First-principles data

Bi1 Nb1 Sc1 in No. 139
functional: PET-OMAD-S (machine-learned potential)
mean atomic volume: 22 Å³ per atom

Ba3Ge2Si2 in Immm, +0.75% biaxial strain in the (001) plane
functional: r2SCAN
lattice parameter along the a axis: 4.223 Å
unit-cell parameter b: 5.131 Å
unit-cell edge length c: 19.18 Å
ρ: 4.902 g/cm³
average nearest-neighbour interatomic distance: 2.891 Å
minimum first-shell distance around Ge: 2.505 Å

Co3 Fe2 Pt1 Re4 in No. 99
functional: PBEsol
remark: doubtful
mean atomic volume: 13 Å³ per atom

TiCoSi in Pnma, at 4 GPa
functional: r2SCAN
first-shell Si bond distance (max.): 2.604 Å
volumetric change: -1.953 %

ordered Au₂Te₀.₅Se₂.₅ in No. 87, on the lattice of Ag4TeSe5
functional: rev-vdW-DF2
DOS within ~0.2 eV of EF: 0.462 states/eV per atom

Au1 Ca1 Ga6 in No. 123, +3% biaxial strain in the (001) plane
functional: MACE-MPA-0 (machine-learned potential)
strain energy Es: 5.940 meV per atom
mean in-plane stress (negative in compression): 1.573 GPa

Cs1 S2 Sc1 in No. 194, on the lattice of CsTmS2
functional: r2SCAN
elastic modulus C33: 77.54 GPa
elastic modulus C44: 20.84 GPa
νH: 0.214
longitudinal wave velocity of the polycrystalline aggregate: 4.291 km/s
aggregate shear-wave velocity VS: 2.588 km/s
θD from the mean sound velocity: 279.0 K

Ag4 Al3 Ca2 Mg1 in No. 115
functional: HSE06
E_form: -0.2 eV atom⁻¹